MACE-MPA-0 (machine-learned potential) gives Fe<sub>2</sub>PtAgNi<sub>4</sub> in #123 (remark: without LO-TO splitting) a highest phonon wavenumber at q = 0 (without LO–TO splitting) of 244 cm-1.
DFT-PBEsol predicts that KO<sub>3</sub>Br in #11 (cell parameters taken from KO<sub>3</sub>Cl) (remark: without LO-TO splitting) has a highest phonon wavenumber at q = 0 (without LO–TO splitting) of 806 cm-1.
EAM (force field) predicts that TaMoFe<sub>4</sub> in #164 (remark: without LO-TO splitting) has a highest phonon wavenumber at q = 0 (without LO–TO splitting) of 427 cm-1.
DFT-PBEsol predicts that UV<sub>2</sub> in #227 (remark: without LO-TO splitting) has a highest phonon wavenumber at q = 0 (without LO–TO splitting) of 347 cm-1.